Calculated properties

monoclinic PbAtI [Cm] by r2SCAN+rVV10 → mean distance from At to its 3 nearest neighbours 3.305 Å, mean distance from I to its 3 nearest neighbours 3.245 Å